| crystal | method | remark | log10 of the forward rate constant in s⁻¹ at 200 °C | log10 of the forward rate constant in s⁻¹ at 300 °C | log10 of the forward rate constant in s⁻¹ at 400 °C | log10 of the reverse rate coefficient in s⁻¹ per surface site at 300 °C, for unit coverages of the reacting species |
|---|---|---|---|---|---|---|
| decomposition of the AlO adsorbate to Al and O adatoms on molybdenum (321) | harmonic transition-state theory on r2SCAN+rVV10//rev-vdW-DF2 | the same calculation in rev-vdW-DF2 missed its lab check on barriers | 3.9 | 5.5 | 6.6 | 6.6 |